DFT results

crystal; space group; case; theory; result; expt.
AlSb; F-43m; (110) surface, 8.7 Å film; PBE+D3; electron affinity 3.98 eV; electron affinity 3.6 eV (single crystal, (110) face, 300 K)
Sb4Se3STe2; Pm; -; DFT (LDA); energy of mixing from Sb2Se2Te and Sb2S2Te in the R3m structure -2.386 meV/atom; -
Nb3AsP2; Imm2; (010) surface, 5.1 Å film; DFT-PBE; density of states within about 0.2 eV of the Fermi level 0.917 states/eV per atom; -
Na2O (sodium oxide); Fm-3m; -; DFT-PBEsol; "lattice constant a 5.532 Å; density 2.432 g/cm³; mean distance to the nearest neighbour 2.395 Å; shortest distance between two atoms 2.395 Å"; a = 5.55 Å (fluorite, X-ray diffraction), density 2.39 g/cm³ (298 K)
intermetallic ZrNiAl; P-62m; -; PET-OMat-S (machine-learned potential); formation energy -0.65 eV/atom; -
NaFeAs; P4/nmm; neutral H interstitial, 24-atom cell; r2SCAN+rVV10; density of states within about 0.4 eV of the Fermi level 0.473 states/eV per atom; -
Ga3AlO6 (gallium aluminum oxide); Cm; zinc on the gallium site (Zn_{Ga}) (site 2 of 3), 11.1% Zn; DFT-PBE; "net spin moment of the cell 1 μB; largest spin moment on one atom 0.091 μB"; -
CdSe; -; (10-10) film, about 8 Å thick; DFT-PBE; electron affinity 4.38 eV; -
B2 CoFe(110) slab; -; 8.0 Å film; DFT-PBE; net magnetic moment 2.27 μB/atom; -
TaVO5 (tantalum vanadium oxide); P2_1/m; (010) face, 3.7 Å film; hybrid DFT (HSE06); ionization energy 7.93 eV; -
HgZnSeS; P3m1; -; Stillinger-Weber (force field); "shear modulus (Hill average) 25.44 GPa; Young's modulus (Hill average) 67.89 GPa; elastic constant C11 98.91 GPa; elastic constant C12 52.60 GPa; elastic constant C13 49.21 GPa; elastic constant C33 116.7 GPa"; -
BiTaSe4 (bismuth tantalum selenide); Cm; two-dimensional crystal, 1 layer; DFT (LDA); density of states within about 0.2 eV of the Fermi level 0.270 states/eV per atom; -